DFT results

| formula | symmetry | case | method | remark | result |
|---|---|---|---|---|---|
| ZrSi64 | P-43m | - | r2SCAN | - | lattice vibrational free energy at 50 K 60 meV atom⁻¹; lattice vibrational free energy at 100 K 59 meV atom⁻¹; lattice vibrational free energy at 200 K 51 meV atom⁻¹; lattice vibrational free energy at 298 K 35 meV atom⁻¹; lattice vibrational free energy at 600 K -53 meV atom⁻¹; lattice vibrational free energy at 1000 K -225 meV atom⁻¹ |
| Ca$_{4}$CoO$_{6}$ | R$\bar{3}$c, #167 | - | r2SCAN+U | - | heat of formation -2.68 eV/atom |
| ordered Cd$_{0.75}$Zn$_{0.25}$O | P$\bar{4}$3m, #215 | holes | r2SCAN with spin–orbit coupling | The undoped crystal's own electrons and holes change the coefficient by 10 μV/K or more up to 10¹⁹ per cm³ at 300 K, up to 10²⁰ at 600 K and up to 10²⁰ at 900 K, and the second set's often at heavier doping and lower temperature too. Those values, of which some even have their sign reversed, hang on the gap, and on giving electrons and holes the same relaxation time. r2SCAN usually makes a gap too narrow. HSE06 gives these bands a gap of 1.21 eV | absolute Seebeck coefficient S(T = 900 K) at doping level N = 1e+18 cm⁻³ -95 μV/K; absolute Seebeck coefficient S(T = 900 K) at doping level N = 1e+19 cm⁻³ -71 μV/K; absolute Seebeck coefficient S(T = 900 K) at doping level N = 1e+20 cm⁻³ 232 μV/K; absolute Seebeck coefficient S(T = 900 K) at doping level N = 1e+21 cm⁻³ 235 μV/K |
| ThFeAsN | P4/nmm, #129 | 600 K | r2SCAN | - | lattice thermal conductivity κ$_{L}$ 6.7 W/(m K); κ$_{L}$ (isotopically pure) 6.7 W/(m K); κ$_{lat}$ (grain size 100 nm) 4.8 W/(m K); lattice thermal diffusivity (D$_{lat}$) 3.0 mm²/s; isochoric heat capacity per unit volume 2.20 MJ/(m³ K); heat-capacity-weighted relative anharmonic linewidth (% of phonon frequency) 2.2 |